Pb2Bi2O4Se (I4/mmm) by evGW0 from r2SCAN => minimum direct band gap (evGW0) 2.35 eV
GeSi$_{3}$O$_{7}$ (P3$_{2}$) by evGW0 from r2SCAN => minimum direct band gap (evGW0) 3.82 eV
corundum-type In$_{2}$O$_{3}$ by evGW0 from r2SCAN => minimum direct band gap (evGW0) 3.24 eV; vs measured: In2O3 (cubic, Ia-3): band gap = 2.8 eV
Na$_{2}$Li$_{8}$O$_{5}$ (I4/mmm) by evGW0 from r2SCAN => minimum direct band gap (evGW0) 7.90 eV
Mg$_{3}$ZnO$_{4}$ (Cm) by evGW0 from r2SCAN => minimum direct band gap (evGW0) 5.84 eV
LiAlSi2As4 (I-4) by evGW0 from r2SCAN => minimum direct band gap (evGW0) 2.10 eV
Ge3I4Br2 (P-3m1) by evGW0 from r2SCAN => minimum direct band gap (evGW0) 2.83 eV
GaAl$_{3}$Sb$_{4}$ (Pmn2$_{1}$) by evGW0 from r2SCAN => minimum direct band gap (evGW0) 1.64 eV
CsVO$_{3}$ (Pbcm) by evGW0 from r2SCAN => minimum direct band gap (evGW0) 6.30 eV
Mg2SeS (I-42d) by evGW0 from r2SCAN => minimum direct band gap (evGW0) 5.19 eV
La2HfZrTa2O12 (Pc) by evGW0 from r2SCAN => minimum direct band gap (evGW0) 6.60 eV
HfSnO$_{3}$ (R-3) by evGW0 from r2SCAN => minimum direct band gap (evGW0) 5.47 eV